GGA-PBEsol run on Cs2GeF2Cl4 [I4/mmm] (remark: doubtful: two programs disagree under PBEsol) finished: optical birefringence (extraordinary minus ordinary) = -0.065
GGA-PBEsol run on ordered Mg0.8Cd0.2S [R3m] finished: optical birefringence (extraordinary minus ordinary) = -0.016
GGA-PBEsol run on CaBiO3 [R3], at 10 GPa (remark: doubtful) finished: optical birefringence (extraordinary minus ordinary) = -0.043
GGA-PBEsol run on Ge3Si5C8 [P3m1] finished: optical birefringence (extraordinary minus ordinary) = 0.051
GGA-PBEsol run on K2NaAs [F-43m] finished: optical birefringence (extraordinary minus ordinary) = 0.000
r²SCAN run on HfCaN2 [P4/nmm] (remark: doubtful: two programs disagree under PBEsol) finished: optical birefringence (extraordinary minus ordinary) = 0.022
LDA run on NaRa2O6Cl [Fm-3m] finished: optical birefringence (extraordinary minus ordinary) = 0.000
GGA-PBEsol run on ordered Cd0.75Zn0.25Se [P-43m], at 10 GPa finished: optical birefringence (extraordinary minus ordinary) = 0.000, softest optical mode frequency at q = 0 (negative if unstable) = -25.09 cm-1
GGA-PBEsol run on Ca2Zn2OSe2F2 [I4/mmm] (remark: doubtful: two programs disagree under PBEsol) finished: optical birefringence (extraordinary minus ordinary) = -0.244
r²SCAN run on Cs2Ca2SbAs [P4mm] (remark: doubtful) finished: optical birefringence (extraordinary minus ordinary) = -0.093
AM05 run on Ag3NbS4 [I-43m] finished: optical birefringence (extraordinary minus ordinary) = 0.000
GGA-PBEsol run on Ti4Pd3PtGe4 [P-43m] finished: optical birefringence (extraordinary minus ordinary) = 0.000
r²SCAN run on Ti2BiKO6 [P4mm] (remark: doubtful: two programs disagree under PBEsol) finished: optical birefringence (extraordinary minus ordinary) = -0.084
GGA-PBEsol run on zirconium germanate [I41/amd] finished: optical birefringence (extraordinary minus ordinary) = 0.108
r²SCAN run on GaRaO6I [P312] (remark: doubtful: two programs disagree under PBEsol) finished: optical birefringence (extraordinary minus ordinary) = -0.079
GGA-PBEsol run on Mg5STe4 [I-4m2] finished: optical birefringence (extraordinary minus ordinary) = 0.018